Calculated properties

crystal; case; functional; remark; vertical level above valence band of β-Ga2O3 (charge -1 to 0) [eV]; relaxation energy after the vertical transition (charge -1 to 0) [eV]; mass-weighted displacement ΔQ between the charge states (0/-1) [amu^½ Å]
interstitial hydrogen near the interface of amorphous SiO2 on (-201) β-Ga2O3; 0.1 Å into the β-Ga2O3 from interface 2, bonded to 1 O at charge +1, bonded to 1 Ga at charge -1; DFT-HSE06; "one site in one model; a metastable level; the H stays a proton, with its electrons on the stack's own atoms; its depth differs with its charge; this method missed its lab check; includes rebonding"; 0.62; 2.22; 8.7